Calculated properties

Calculations on breakdown of CCHCHC already adsorbed on rhodium (111) into CHCHC* and adsorbed C with r2SCAN+rVV10//rev-vdW-DF2 (remark: not checked against measurements; the slab's lower magnetic state isn't used) yield a reaction energy (each species adsorbed separately) of 0.39 eV. Calculations on the surface reaction COH_ads → OH_ads + C_ads at the Al-terminated (110) surface of Al3Ta with harmonic transition-state theory on rev-vdW-DF2 (remark: this method missed its lab check on barriers) yield a log10 of the forward rate constant in s⁻¹ (200 °C) of 8.6, a log10 of the forward rate constant in s⁻¹ (300 °C) of 9.3 and a log10 of the forward rate constant in s⁻¹ (400 °C) of 9.8. Calculations on gaseous ZnEt(py) (name: ethyl(pyridine)zinc) with ωB97M-V//ωB97X-D3(BJ) (remark: not checked against measurements) yield an adiabatic electron affinity (the anion is in loosely held pieces) of 0.60 eV. Calculations on the second intermediate in the aqueous cleavage of the Si-Cl bond of SiCl3-Cl by water (3 further explicit waters, in pure water, associative path; at this point: adduct) with B3LYP-D4/C-PCM yield a Si-Cl distance (bond to the leaving group) of 2.477 Å, a Si-O distance (new bond) of 1.654 Å and an angle between the new bond and the bond to the leaving group of 84 degrees. Calculations on the reaction PS(g) → P(g) + S(g) with B2GP-PLYP-D3(BJ)//ωB97X-D3(BJ) (remark: not checked against measurements) yield a bond dissociation energy at 0 K of 4.38 eV. With r2SCAN on HSE06 geometries, we obtain for N substituting for O (N_O) in monoclinic zirconia in P2_1/c, monoclinic (charge 0, spin 1/2, on the O site with 3 Zr at a mean 2.09 Å, about C1 symmetry, nucleus: O with 3 Zr at 2.04 to 2.17 Å, 2.79 Å from the atom with the most spin) (remark: this charge is never the stable one) a net spin on the atom (in its Voronoi cell) of 0.038 electrons. Calculations on acetone adsorbed on amorphous SiO2 with 4.1×10¹⁴ OH/cm² (1.45 nm² cell) with rev-vdW-DF2//r2SCAN+rVV10 (remark: not checked against measurements; one patch of a glass that a learned potential made; the slab has a lower form) yield a molecular adsorption energy (negative if bound) of -1.14 eV. Calculations on Bi (single atom) / free-standing pristine 1L 1H-MoSe2 (where it lands, in a periodic sheet of 81 atoms) with r2SCAN+rVV10 yield a highest filled level relative to the vacuum (on the atom's side) of -5.15 eV and a lowest empty level relative to the vacuum (on the atom's side) of -3.96 eV. Calculations on the gas-phase dissociative ionization e⁻ + SnCl3(OtBu) → SnCl2(OtBu) + Cl⁺ + 2 e⁻ with PBE0-D3(BJ)//ωB97X-D3(BJ) (remark: not checked against measurements) yield a thermochemical threshold energy at 0 K of 16.50 eV. With HSE06 on r2SCAN+rVV10 geometries, we obtain for Y-substituted GaN in the layered hexagonal phase, kept flat, with Y at 16.7% cation-site occupancy (clamped to the wurtzite phase's (0001) plane at +2% biaxial strain, one quasi-random Ga40Y8N48 cell) (remark: not checked against measurements) an energy relative to the wurtzite film of 365.8 meV per formula unit. With transition-state theory on optB88-vdW//r2SCAN+rVV10, we obtain for the reaction Mo(NtBu)2(NMe2)2 → Mo(NtBu)2(NMe2)* + NMe2* (Mo(NtBu)2(NMe2)2 = bis(tert-butylimido)bis(dimethylamido)molybdenum) at a full inhibitor layer of 3-hexyne (bound by hexyne → C6H9* + ½ H2; 3.3 per nm²) on bare Mo(110) slab (1.54 nm² cell, gas at 10 Pa) (remark: not checked against measurements; from a constrained structure, not a true saddle; its electronic state is in doubt; with estimated vibrations) a Arrhenius activation energy of the reaction from the adsorbed state (250 °C) of 3.70 eV and a log10 of the rate constant of the reaction from the adsorbed state in s⁻¹ (250 °C) of -27.1. With r2SCAN+rVV10, we obtain for tetragonal (P42/nmc) HfO2 with Si on 3.12% of the cation sites and Ti on 3.12% of the cation sites (stress-free, one quasi-random Hf30SiTiO64 cell) (remark: the tetragonal cell is distorted, and is tetragonal only on average) an effective coordination number of O of 3.1 and a mean bond length of O of 2.090 Å. Calculations on an isolated Tc⁰–Pd⁰ atom pair (lowest electronic state found, spin-unrestricted) with scalar-relativistic r2SCAN yield an expectation value of S² (2.2 Å apart) of 8.90. Calculations on interstitial O atom in the vicinity of the a-HfO2/a-InGaZnO4 interface (1.4 Å into the amorphous InGaZnO4 from interface 1, bonded to 1 O at charge +2, bonded to 1 Ga + 3 Zn at charge -2, Fermi level at the VBM of amorphous InGaZnO4, against O2 molecules) with HSE06 (remark: one site in one model; the defect moves or rebonds away from this site; not checked against measurements) yield a formation energy (charge 0) of 0.59 eV. With PBEsol ΔSCF on r2SCAN geometries, we obtain for the C–Cl complex (C_O–Cl_O) in α-alumina in R-3c, rhombohedral (charge +1, atom: Cl with 1 C at 1.99 Å, 3 Al at 2.16 to 2.27 Å and 1 O at 2.58 Å, part of the defect) (remark: such values missed their lab check, which had only other elements) a core-level Cl 2p binding-energy shift (relative to Cl on O's site at charge +1) of 0.50 eV. Calculations on decomposition of adsorbed CHCHCH to adsorbed C2H2 and adsorbed CH on N/Ti-terminated TiN(100) with optB88-vdW//rev-vdW-DF2 (remark: not checked against measurements) yield a reaction energy (each species adsorbed separately) of 1.67 eV. Calculations on a freestanding 1.73-nm-thick (111)-oriented thin film of nickel monoaluminide in Pm-3m, cubic (21 atomic layers, both faces Al-terminated) with r²SCAN yield a relaxed interlayer spacing (layers 1 and 2 from the top) of 0.832 Å, a relaxed interlayer spacing (layers 2 and 3 from the top) of 0.679 Å and a relaxed interlayer spacing (layers 3 and 4 from the top) of 0.920 Å. With r²SCAN, we obtain for an O atom (bonded to 1 In and 3 Zn; 3.40 Å from the defect) at interstitial H (charge +1; as a hydroxyl; nearest metals Zn at 2.4 Å, Zn at 2.6 Å, Zn at 2.6 Å, Zn at 2.6 Å and Zn at 2.7 Å) in amorphous In-Zn mixed oxide with a molar In-to-Zn ratio of 1:2 (remark: not checked against measurements; a learned potential made the glass; the structure isn't a minimum in HSE06; without the cell's charged background, about 0.2 eV higher per unit of positive charge; with the core hole its sign may differ) an initial-state O 1s binding-energy shift (relative to its element's mean in the defect-free film) of 0.31 eV and an initial-state O 1s binding-energy shift (relative to the same atom without the defect) of -0.13 eV. Calculations on the gas-phase reaction PtF5 → PtF4 + F with a collision-limit estimate on ωB97M-V//PBE0-D3(BJ) (remark: not checked against measurements; unsure, as CCSD(T) disagrees; spin-orbit coupling is treated only roughly) yield a log10 of an upper bound on the high-pressure rate constant in s⁻¹ (200 °C) of 2.9, a log10 of an upper bound on the high-pressure rate constant in s⁻¹ (300 °C) of 5.3 and a log10 of an upper bound on the high-pressure rate constant in s⁻¹ (400 °C) of 7.0. Calculations on an O atom (bonded to 1 In and 2 Ga; to 1 In, 2 Ga and 1 Zn without the defect; 3.29 Å from the defect) at an O vacancy holding one H (charge +1; as H on metal; the missing O was bonded to 1 In, 1 Ga and 1 Zn; nearest metals In at 2.1 Å, Zn at 2.4 Å, Ga at 3.3 Å, In at 3.5 Å and Zn at 3.7 Å) in low-density a-InGaZnO4 (ρ = 5.24 g/cm³) with r²SCAN (remark: not checked against measurements; a learned potential made the glass; includes a lasting rearrangement of the glass; without the cell's charged background, about 0.2 eV higher per unit of positive charge; with the core hole its sign may differ) yield an initial-state O 1s binding-energy shift (relative to its element's mean in the defect-free film) of -0.11 eV and an initial-state O 1s binding-energy shift (relative to the same atom without the defect) of -0.14 eV. Calculations on the elementary step CH2OH* + * → HCHO* + H* on RuAl(100) with Al termination with harmonic transition-state theory on r2SCAN+rVV10//rev-vdW-DF2 (remark: the same calculation in rev-vdW-DF2 missed its lab check on barriers) yield a log10 of the forward rate constant in s⁻¹ (200 °C) of 7.7, a log10 of the forward rate constant in s⁻¹ (300 °C) of 8.5, a log10 of the forward rate constant in s⁻¹ (400 °C) of 9.1 and a log10 of the backward rate constant in s⁻¹ (300 °C, per site at unit coverages) of 7.2. With B2GP-PLYP-D3(BJ)//ωB97X-D3(BJ), we obtain for cleavage of the WFCl3–Cl bond in gas-phase WFCl4 (remark: not checked against measurements) a bond dissociation energy at 0 K of 3.15 eV. Calculations on a Zn atom (neighbours O at 1.92, 1.94, 2.11, 2.14 and 2.26 Å; nearest metal Zn at 2.77 Å; 3.85 Å from the defect) at interstitial H (charge 0; as H on metal; nearest metals Zn at 1.7 Å, Zn at 1.7 Å, Ga at 2.7 Å, Zn at 3.1 Å and In at 3.2 Å) in amorphous In-Ga-Zn oxide (In:Ga:Zn = 1:1:2) with LAK on r2SCAN geometries (remark: a learned potential made the glass; the structure isn't a minimum in HSE06; this form is never the stable one in HSE06) yield a net s spin on the atom (in its PAW sphere) of -0.002 electrons, a net p spin on the atom (in its PAW sphere) of 0.000 electrons and a net d spin on the atom (in its PAW sphere) of 0.010 electrons. With r²SCAN, we obtain for a Zn atom (neighbours O at 1.91, 1.97, 2.07 and 2.08 Å; nearest metal Zn at 2.89 Å; 2.45 Å from the defect) at interstitial H (charge +1; as a hydroxyl; nearest metals Zn at 2.5 Å, Zn at 2.6 Å, Zn at 2.6 Å, Zn at 2.7 Å and Zn at 2.7 Å) in amorphous In-Zn mixed oxide with a molar In-to-Zn ratio of 1:1 (remark: such values missed their lab check; a learned potential made the glass; the structure isn't a minimum in HSE06; includes a lasting rearrangement of the glass) a quadrupole coupling C_Q of ⁶⁷Zn of 20.2 MHz and a field-gradient asymmetry η of 0.47. With ωB97M-V//PBE0-D3(BJ) in PySCF, we obtain for the gas-phase reaction GeCl2(NH2Me) → GeCl2 + MeNH2 (remark: not checked against measurements) a bond dissociation enthalpy at 298 K of 105.2 kJ/mol. Calculations on gaseous Au(NH3)⁻ (in loosely held pieces, anion of: amminegold) with ωB97M-V//ωB97X-D3(BJ) yield a ground-state spin multiplicity of 1. Calculations on Ta substituting for Hf (Ta_Hf) in ordered Hf0.5Zr0.5O2 in Pc, monoclinic (an ordered alloy, in its lowest form at each charge) with DD-r2SCAN (remark: the supercell may bias an open shell's anisotropy; not checked against measurements) yield a slope of the formation energy with tensile biaxial strain in the (001) plane (charge 0) of 39 meV/% and a slope of the formation energy with tensile strain under uniaxial stress along [100] (charge 0) of 17 meV/%. With rev-vdW-DF2//r2SCAN+rVV10, we obtain for the reaction AsH2* → AsH* + H* (decomposition of an adsorbed fragment; the group's H moves to a surface Si atom that is bonded to its site, and its As atom bonds to a surface Si atom that is bonded to its site) at neighbouring atoms of two dimers in one row (Si-AsH2 and Si-H) on clean Si(001)-(2×1) apart from the reaction site (2.36 nm² cell) (remark: not checked against measurements; the reference surface isn't in its lowest form) a reaction energy (to the product, at the best site found) of -1.38 eV. With r2SCAN-D4//ωB97X-D3(BJ), we obtain for the gas-phase dissociative electron attachment e⁻ + B(NCO)3 → B(NCO)2 + NCO⁻ (remark: not checked against measurements) a thermochemical threshold energy at 0 K of 2.03 eV. Calculations on the gas-phase reaction HfCl3Br → HfCl2Br + Cl with r2SCAN-D4//PBE0-D3(BJ) (remark: not checked against measurements) yield a bond dissociation enthalpy at 298 K of 505.0 kJ/mol. With r2SCAN on r2SCAN+rVV10 geometries, we obtain for a C atom (in C10H10ClHf; bonded to H, 2 C and Hf; one of 10 alike) of the adsorbed product of the step O-H* + HfCp2Cl2 → O-Hf(C5H5)2Cl* + HCl on hydroxylated monoclinic HfO2(-111), with 2.3 terminal OH and 2.3 bridging OH per nm² (coverage 0.76 per nm²) (remark: the product may have lower forms) a Bader charge of C (ground state) of -0.14 e, a Bader charge of C (with the core hole, counting its charge) of -1.28 e, an adsorbate's gain of Bader electrons with the core hole (which overstates the charge transfer) of 0.14 and a range of the initial-state C 1s shifts over the like atoms (highest less lowest) of 0.39 eV. With r2SCAN+rVV10, we obtain for a single Mo adatom on Cu(111) with 0.25 ML W substituted into the top layer (remark: not checked against measurements; the adatom is metastable, as it's lower once it enters or rearranges the surface; it may sink or react before it hops; functionals disagree on its spin; the added element's arrangement is assumed) a barrier for exchange with a surface atom of 0.667 eV.